Q: What does ωB97M-V//PBE0-D3(BJ) give for the gas-phase reaction NbF5(NH3) → NbF5 + NH3 (remark: not checked against measurements)?
A: The ΔGr at 500 K and 1 bar is 48 kJ mol⁻¹ and the ΔGr at 700 K and 1 bar is 21 kJ mol⁻¹.

Task: estimate the ωB97M-V//PBE0-D3(BJ) result for the gas-phase reaction VI4 + NH3 → VI3(NH2) + HI (remark: not checked against measurements).
Answer: ΔGr at 500 K and 1 bar 14 kJ mol⁻¹ and ΔGr at 700 K and 1 bar 7 kJ mol⁻¹

Task: estimate the ωB97M-V//PBE0-D3(BJ) result for the gas-phase reaction AlMeCl2(NCMe) → AlMeCl2 + MeCN (NCMe: acetonitrile) (remark: this method missed its lab check).
Answer: ΔGr at 500 K and 1 bar 23 kJ mol⁻¹ and ΔGr at 700 K and 1 bar -7 kJ mol⁻¹